Relaxed structures from a DFT study of interstitial Mg at the 90° Shockley partial in Si (Fd-3m)

They can include metastable forms and reference structures, such as a clean host or a free molecule. Learned potentials proposed many of the starting structures, and made any amorphous part.

The defect in the dipole's cell (MgSi576, charge +2), relaxed in r2SCAN:
577
Lattice="18.8433 -18.9121 -0.0004 21.0148 18.9121 -0.0003 0 0 15.3992" pbc="T T T"
Si 16.454 -12.988 0.038
Si 23.089 -12.979 0.045
Si 18.67 -12.2 0.036
Si 25.263 -12.138 0.042
Si 11.927 -9.848 0.028
Si 18.636 -9.841 -0.001
Si 25.241 -9.798 -0.002
Si 7.475 -6.65 0.049
Si 9.706 -5.787 0.045
Si 30.67 3.444 0.03
Si 30.697 5.841 0.025
Si 32.936 6.665 0.031
Si 26.251 9.063 0.005
Si 21.788 9.843 -0.001
Si 28.488 9.865 0.032
Si 15.183 12.148 0.043
Si 21.765 12.201 0.03
Si 17.374 12.932 0.011
Si 23.976 12.997 0.043
Si 21.013 -16.146 0.089
Si 16.557 -15.346 0.075
Si 9.697 -3.371 0.066
Si 31.935 -2.849 0.134
Si 5.076 -2.746 0.1
Si 38.109 -0.404 0.09
Si 35.358 2.751 0.075
Si 8.643 2.898 0.129
Si 4.346 3.578 0.096
Si 23.883 15.356 0.078
Si 19.466 16.141 0.065
Si 4.748 -0.391 0.249
Si 2.494 0.408 0.168
Si 9.09 0.62 0.529
Si 32.494 -0.614 0.657
Si 11.358 0.627 1.426
Si 34.717 -0.574 1.684
Si 15.74 -0.399 1.698
Si 24.663 0.407 1.734
Si 19.891 -3.55 1.84
Si 13.148 -3.475 1.825
Si 26.448 -3.545 1.844
Si 15.447 -2.744 1.825
Si 22.126 -2.74 1.837
Si 22.402 -0.39 1.775
Si 28.927 -0.425 1.759
Si 18.001 0.39 1.766
Si 18.278 2.739 1.826
Si 24.952 2.754 1.845
Si 11.771 2.909 1.788
Si 20.512 3.545 1.842
Si 13.985 3.593 1.81
Si 15.268 -9.872 1.924
Si 21.948 -9.838 1.922
Si 28.515 -9.797 1.876
Si 17.506 -9.077 1.917
Si 24.146 -9.025 1.917
Si 30.73 -6.785 1.873
Si 17.547 -6.708 1.879
Si 24.172 -6.678 1.883
Si 13.084 -5.856 1.879
Si 19.782 -5.911 1.876
Si 26.381 -5.893 1.869
Si 35.083 -2.918 1.941
Si 28.658 -2.778 1.851
Si 27.244 3.5 1.856
Si 14.048 5.932 1.852
Si 20.626 5.903 1.877
Si 27.321 5.877 1.896
Si 16.256 6.691 1.875
Si 22.856 6.699 1.888
Si 9.682 6.798 1.866
Si 16.285 9.033 1.916
Si 22.898 9.061 1.922
Si 11.898 9.807 1.874
Si 18.481 9.836 1.922
Si 25.127 9.85 1.934
Si 17.698 -16.143 2
Si 19.896 -15.346 2.006
Si 19.785 -12.991 1.965
Si 15.271 -12.258 1.952
Si 21.985 -12.193 1.963
Si 10.809 -9.026 1.954
Si 10.827 -6.621 1.958
Si 32.929 -6.049 2.001
Si 6.321 -5.884 1.98
Si 6.25 -3.512 2.014
Si 8.47 -2.648 2.026
Si 31.706 2.66 2.024
Si 5.437 2.77 2.032
Si 34.05 3.403 1.971
Si 7.565 3.663 2.041
Si 34.042 5.819 1.955
Si 7.504 5.994 1.972
Si 29.578 6.643 1.96
Si 29.602 9.044 1.958
Si 18.458 12.19 1.957
Si 25.111 12.219 1.964
Si 20.653 12.986 1.963
Si 20.556 15.339 1.994
Si 22.747 16.148 2.01
Si 32.873 -3.727 2.067
Si 1.434 -0.404 2.093
Si 39.046 0.413 2.062
Si 5.81 0.423 2.199
Si 31.108 0.353 2.249
Si 8.089 -0.311 2.388
Si 12.374 -0.306 3.421
Si 14.666 0.402 3.598
Si 27.806 0.381 3.637
Si 12.027 -2.648 3.742
Si 19.075 -0.406 3.698
Si 25.592 -0.394 3.712
Si 21.327 0.405 3.71
Si 14.992 2.746 3.727
Si 10.77 3.758 3.738
Si 18.623 -9.856 3.845
Si 25.212 -9.832 3.847
Si 14.16 -9.058 3.844
Si 20.841 -9.06 3.841
Si 27.409 -9.065 3.805
Si 14.194 -6.675 3.807
Si 20.871 -6.702 3.806
Si 27.397 -6.749 3.795
Si 29.62 -6.099 3.797
Si 16.447 -5.909 3.799
Si 23.085 -5.897 3.803
Si 29.495 -3.802 3.776
Si 16.547 -3.545 3.756
Si 23.176 -3.543 3.77
Si 18.808 -2.757 3.761
Si 25.392 -2.747 3.764
Si 28.302 2.703 3.823
Si 21.595 2.756 3.765
Si 17.214 3.531 3.755
Si 23.851 3.551 3.775
Si 17.321 5.886 3.796
Si 23.961 5.913 3.81
Si 10.774 6.063 3.78
Si 12.992 6.738 3.78
Si 19.535 6.688 3.806
Si 26.211 6.687 3.826
Si 19.575 9.045 3.841
Si 12.995 9.059 3.803
Si 21.006 -16.153 3.938
Si 16.52 -15.373 3.903
Si 16.428 -13.009 3.879
Si 23.077 -12.994 3.894
Si 18.651 -12.218 3.879
Si 25.249 -12.163 3.891
Si 11.923 -9.86 3.874
Si 7.477 -6.652 3.899
Si 9.707 -5.788 3.894
Si 9.7 -3.372 3.915
Mg 33.648 -1.526 3.856
Si 37.881 -0.422 3.927
Si 35.574 0.398 3.872
Si 35.293 2.755 3.891
Si 4.338 3.567 3.945
Si 30.678 5.834 3.918
Si 32.926 6.646 3.886
Si 26.251 9.064 3.856
Si 15.202 9.802 3.853
Si 21.788 9.843 3.851
Si 28.49 9.863 3.885
Si 15.181 12.13 3.915
Si 21.764 12.202 3.885
Si 17.347 12.964 3.893
Si 23.976 12.996 3.894
Si 17.28 15.319 3.945
Si 23.881 15.354 3.929
Si 19.442 16.149 3.922
Si 31.613 -3.001 4.02
Si 5.075 -2.748 3.951
Si 2.493 0.405 4.021
Si 8.644 2.898 3.978
Si 30.629 3.436 3.96
Si 4.748 -0.393 4.101
Si 31.103 -0.639 4.425
Si 9.095 0.621 4.377
Si 11.362 0.628 5.274
Si 28.897 -0.654 5.403
Si 15.741 -0.399 5.549
Si 18.003 0.388 5.619
Si 24.58 0.423 5.647
Si 11.771 2.91 5.637
Si 28.514 -9.798 5.728
Si 30.728 -6.792 5.739
Si 17.552 -6.699 5.729
Si 24.14 -6.712 5.734
Si 26.344 -5.953 5.721
Si 13.085 -5.858 5.728
Si 19.785 -5.908 5.728
Si 26.365 -3.621 5.701
Si 13.149 -3.477 5.675
Si 19.887 -3.549 5.694
Si 28.569 -2.941 5.712
Si 15.448 -2.745 5.676
Si 22.12 -2.741 5.695
Si 22.351 -0.389 5.66
Si 18.278 2.737 5.678
Si 24.926 2.764 5.715
Si 20.512 3.543 5.695
Si 27.212 3.525 5.743
Si 13.986 3.594 5.66
Si 14.047 5.932 5.702
Si 20.626 5.901 5.727
Si 16.256 6.688 5.728
Si 22.856 6.698 5.74
Si 9.683 6.798 5.718
Si 11.9 9.803 5.73
Si 17.668 -16.148 5.837
Si 19.874 -15.357 5.847
Si 13.077 -13.024 5.814
Si 19.77 -13.002 5.81
Si 15.306 -12.219 5.804
Si 21.971 -12.208 5.81
Si 21.931 -9.856 5.772
Si 15.286 -9.846 5.773
Si 17.518 -9.063 5.766
Si 24.127 -9.052 5.768
Si 10.811 -9.03 5.803
Si 10.829 -6.624 5.806
Si 32.914 -6.003 5.829
Si 6.323 -5.885 5.829
Si 34.151 3.51 5.841
Si 27.311 5.895 5.763
Si 7.504 5.993 5.822
Si 29.57 6.653 5.834
Si 16.285 9.029 5.773
Si 29.6 9.05 5.819
Si 22.899 9.059 5.772
Si 18.48 9.834 5.77
Si 25.128 9.85 5.785
Si 18.455 12.187 5.809
Si 25.113 12.219 5.813
Si 20.647 12.995 5.81
Si 20.549 15.352 5.848
Si 32.835 -3.666 5.919
Si 6.254 -3.514 5.861
Si 34.998 -2.78 5.901
Si 8.473 -2.649 5.874
Si 1.379 -0.406 5.906
Si 38.957 0.401 5.869
Si 31.918 2.671 5.867
Si 5.439 2.769 5.879
Si 7.567 3.662 5.89
Si 22.741 16.152 5.855
Si 34.617 -0.364 6.009
Si 5.82 0.425 6.043
Si 8.096 -0.311 6.235
Si 32.278 0.323 6.218
Si 12.376 -0.306 7.271
Si 27.993 0.323 7.389
Si 14.668 0.403 7.45
Si 25.708 -0.402 7.508
Si 27.414 -6.737 7.648
Si 29.638 -3.759 7.635
Si 16.547 -3.544 7.609
Si 23.179 -3.538 7.627
Si 18.807 -2.757 7.617
Si 25.395 -2.746 7.621
Si 12.028 -2.648 7.591
Si 19.059 -0.405 7.564
Si 21.303 0.408 7.588
Si 14.99 2.748 7.578
Si 28.371 2.669 7.626
Si 21.587 2.757 7.625
Si 17.213 3.529 7.606
Si 23.842 3.558 7.642
Si 10.77 3.759 7.588
Si 17.321 5.883 7.646
Si 10.774 6.063 7.631
Si 12.994 6.737 7.633
Si 16.45 -12.986 7.734
Si 23.076 -12.993 7.741
Si 18.667 -12.203 7.732
Si 25.25 -12.161 7.74
Si 11.926 -9.851 7.726
Si 18.632 -9.844 7.697
Si 25.218 -9.828 7.697
Si 14.165 -9.053 7.696
Si 20.847 -9.053 7.693
Si 27.416 -9.056 7.658
Si 14.196 -6.671 7.658
Si 20.875 -6.696 7.659
Si 29.635 -6.062 7.655
Si 16.45 -5.907 7.651
Si 23.089 -5.894 7.657
Si 9.709 -5.789 7.743
Si 23.957 5.918 7.668
Si 19.534 6.687 7.655
Si 26.206 6.696 7.688
Si 32.94 6.66 7.74
Si 19.576 9.044 7.689
Si 12.997 9.057 7.658
Si 26.25 9.071 7.712
Si 15.195 9.825 7.695
Si 21.787 9.845 7.698
Si 28.489 9.868 7.741
Si 21.765 12.205 7.728
Si 17.345 12.977 7.731
Si 23.976 12.999 7.739
Si 21 -16.152 7.778
Si 16.554 -15.345 7.766
Si 7.478 -6.649 7.752
Si 9.701 -3.373 7.763
Si 5.077 -2.745 7.793
Si 37.96 -0.399 7.834
Si 2.478 0.404 7.834
Si 35.35 2.78 7.777
Si 8.644 2.898 7.828
Si 30.709 3.375 7.782
Si 4.335 3.567 7.79
Si 30.708 5.798 7.752
Si 15.167 12.16 7.751
Si 17.267 15.329 7.813
Si 23.885 15.358 7.772
Si 19.435 16.158 7.775
Si 31.762 -2.88 7.858
Si 4.739 -0.391 7.927
Si 35.714 0.431 7.906
Si 9.098 0.622 8.225
Si 31.324 -0.603 8.272
Si 11.362 0.629 9.124
Si 29.063 -0.611 9.208
Si 15.736 -0.399 9.405
Si 26.43 -3.586 9.542
Si 13.148 -3.476 9.526
Si 19.895 -3.544 9.548
Si 28.646 -2.895 9.536
Si 15.447 -2.745 9.528
Si 22.407 -0.388 9.495
Si 17.995 0.39 9.482
Si 24.67 0.407 9.462
Si 18.273 2.738 9.532
Si 11.771 2.912 9.488
Si 20.505 3.545 9.549
Si 13.985 3.597 9.512
Si 15.293 -9.837 9.626
Si 21.945 -9.842 9.623
Si 28.516 -9.798 9.58
Si 17.525 -9.055 9.619
Si 24.142 -9.037 9.618
Si 30.736 -6.789 9.589
Si 17.558 -6.693 9.582
Si 24.162 -6.693 9.585
Si 13.085 -5.856 9.579
Si 19.791 -5.903 9.581
Si 26.368 -5.924 9.57
Si 22.129 -2.737 9.551
Si 24.962 2.754 9.55
Si 27.262 3.494 9.561
Si 14.046 5.937 9.556
Si 20.623 5.901 9.577
Si 27.33 5.872 9.598
Si 16.254 6.694 9.572
Si 22.851 6.703 9.592
Si 9.681 6.798 9.569
Si 16.283 9.036 9.611
Si 22.897 9.064 9.621
Si 11.9 9.807 9.583
Si 18.48 9.838 9.613
Si 25.125 9.857 9.635
Si 18.458 12.191 9.647
Si 17.704 -16.136 9.695
Si 19.899 -15.343 9.7
Si 13.089 -13.009 9.668
Si 19.788 -12.988 9.662
Si 15.318 -12.207 9.657
Si 21.985 -12.196 9.661
Si 10.813 -9.026 9.655
Si 10.828 -6.621 9.657
Si 32.917 -5.988 9.681
Si 6.321 -5.878 9.677
Si 6.253 -3.508 9.709
Si 34.993 -2.768 9.72
Si 8.473 -2.647 9.722
Si 39.073 0.421 9.728
Si 31.959 2.657 9.738
Si 5.434 2.77 9.727
Si 34.176 3.533 9.699
Si 7.562 3.663 9.739
Si 7.502 5.994 9.672
Si 29.591 6.629 9.669
Si 29.608 9.037 9.662
Si 25.111 12.225 9.662
Si 20.653 12.993 9.655
Si 20.56 15.347 9.688
Si 22.752 16.152 9.7
Si 32.863 -3.656 9.757
Si 1.449 -0.399 9.761
Si 34.629 -0.42 9.827
Si 5.812 0.424 9.879
Si 8.09 -0.31 10.077
Si 32.359 0.324 10.129
Si 12.368 -0.306 11.122
Si 28.08 0.329 11.218
Si 14.659 0.402 11.301
Si 12.025 -2.648 11.442
Si 19.085 -0.404 11.409
Si 25.778 -0.392 11.353
Si 21.344 0.405 11.426
Si 14.988 2.746 11.428
Si 10.768 3.76 11.438
Si 18.642 -9.835 11.548
Si 25.226 -9.818 11.548
Si 14.169 -9.047 11.547
Si 20.858 -9.044 11.544
Si 27.423 -9.042 11.508
Si 14.198 -6.667 11.509
Si 20.889 -6.687 11.509
Si 27.43 -6.721 11.498
Si 29.649 -6.038 11.503
Si 16.452 -5.903 11.501
Si 23.105 -5.882 11.507
Si 29.664 -3.731 11.484
Si 16.549 -3.541 11.46
Si 23.211 -3.526 11.474
Si 18.81 -2.753 11.467
Si 25.438 -2.733 11.463
Si 28.399 2.674 11.475
Si 21.599 2.757 11.467
Si 17.209 3.534 11.457
Si 23.856 3.55 11.475
Si 17.317 5.89 11.494
Si 23.962 5.912 11.509
Si 10.774 6.066 11.483
Si 12.991 6.747 11.486
Si 19.533 6.687 11.502
Si 26.213 6.687 11.52
Si 19.577 9.041 11.531
Si 12.996 9.07 11.514
Si 15.202 9.819 11.54
Si 21.787 9.845 11.548
Si 21.011 -16.146 11.635
Si 16.572 -15.334 11.616
Si 16.465 -12.977 11.585
Si 23.084 -12.986 11.594
Si 18.679 -12.194 11.583
Si 25.256 -12.152 11.592
Si 11.93 -9.845 11.578
Si 7.475 -6.647 11.595
Si 9.707 -5.787 11.593
Si 9.698 -3.371 11.614
Si 5.079 -2.745 11.645
Si 38.038 -0.396 11.649
Si 35.821 0.431 11.626
Si 35.38 2.773 11.616
Si 30.736 3.382 11.633
Si 4.343 3.574 11.644
Si 30.719 5.802 11.605
Si 32.949 6.67 11.592
Si 26.251 9.066 11.553
Si 28.489 9.869 11.578
Si 15.187 12.149 11.584
Si 21.767 12.203 11.576
Si 17.361 12.976 11.573
Si 23.978 12.999 11.59
Si 17.291 15.325 11.604
Si 23.887 15.357 11.622
Si 19.456 16.153 11.613
Si 31.8 -2.888 11.709
Si 2.522 0.413 11.692
Si 8.641 2.901 11.678
Si 4.765 -0.388 11.785
Si 9.085 0.622 12.076
Si 31.409 -0.613 12.187
Si 11.352 0.627 12.974
Si 29.135 -0.58 13.077
Si 15.738 -0.399 13.249
Si 22.438 -0.386 13.344
Si 18 0.391 13.318
Si 24.714 0.406 13.309
Si 11.768 2.909 13.337
Si 28.521 -9.785 13.431
Si 30.742 -6.753 13.447
Si 17.562 -6.689 13.431
Si 24.175 -6.683 13.436
Si 13.084 -5.856 13.429
Si 19.795 -5.898 13.428
Si 26.384 -5.906 13.42
Si 26.458 -3.569 13.396
Si 13.147 -3.475 13.376
Si 19.904 -3.54 13.393
Si 28.674 -2.854 13.383
Si 15.446 -2.744 13.376
Si 22.142 -2.732 13.392
Si 18.278 2.74 13.376
Si 24.961 2.756 13.392
Si 20.512 3.547 13.393
Si 27.249 3.504 13.39
Si 13.982 3.593 13.36
Si 14.046 5.931 13.401
Si 20.625 5.905 13.426
Si 27.324 5.88 13.439
Si 16.253 6.694 13.424
Si 22.856 6.699 13.437
Si 9.684 6.808 13.42
Si 11.899 9.834 13.44
Si 17.704 -16.138 13.549
Si 13.104 -13.001 13.516
Si 19.79 -12.986 13.515
Si 15.327 -12.199 13.506
Si 21.988 -12.191 13.514
Si 15.298 -9.831 13.475
Si 21.951 -9.837 13.474
Si 17.529 -9.05 13.468
Si 10.811 -9.023 13.504
Si 24.148 -9.027 13.469
Si 10.827 -6.619 13.507
Si 32.944 -6.009 13.517
Si 6.321 -5.883 13.527
Si 35.043 -2.779 13.517
Si 34.826 -0.408 13.539
Si 34.202 3.542 13.538
Si 7.507 6 13.523
Si 29.577 6.657 13.497
Si 16.283 9.036 13.462
Si 22.898 9.061 13.469
Si 29.602 9.053 13.502
Si 18.486 9.823 13.459
Si 25.127 9.85 13.482
Si 18.469 12.168 13.48
Si 25.111 12.22 13.512
Si 20.657 12.988 13.505
Si 20.567 15.342 13.531
Si 19.899 -15.341 13.556
Si 32.924 -3.688 13.583
Si 6.25 -3.511 13.562
Si 8.47 -2.648 13.575
Si 1.476 -0.397 13.607
Si 39.111 0.424 13.56
Si 31.993 2.679 13.595
Si 5.439 2.773 13.581
Si 7.566 3.667 13.592
Si 22.757 16.151 13.552
Si 5.811 0.426 13.747
Si 8.088 -0.31 13.937
Si 32.632 0.38 13.899
Si 12.37 -0.306 14.97
Si 28.142 0.347 15.095
Si 14.663 0.403 15.147
Si 19.077 -0.404 15.247
Si 25.814 -0.392 15.215
Si 27.464 -6.673 15.35
Si 16.45 -5.906 15.349
Si 16.549 -3.543 15.307
Si 23.207 -3.525 15.32
Si 18.809 -2.754 15.31
Si 25.434 -2.728 15.306
Si 12.024 -2.648 15.292
Si 21.331 0.406 15.256
Si 14.99 2.746 15.276
Si 28.369 2.702 15.309
Si 21.599 2.757 15.314
Si 17.213 3.533 15.304
Si 23.857 3.55 15.321
Si 10.769 3.758 15.288
Si 17.32 5.888 15.343
Si 10.775 6.062 15.33
Si 12.993 6.737 15.331
Si 14.164 -9.051 15.396
Si 20.852 -9.046 15.393
Si 27.442 -9.007 15.358
Si 14.196 -6.67 15.359
Si 20.886 -6.689 15.357
Si 23.102 -5.881 15.353
Si 29.683 -5.932 15.36
Si 29.725 -3.585 15.354
Si 35.93 0.434 15.394
Si 23.962 5.912 15.358
Si 19.534 6.69 15.355
Si 26.213 6.684 15.371
Si 19.575 9.047 15.389
Si 12.999 9.058 15.353
Si 15.2 9.816 15.397
Si 17.315 15.267 15.393
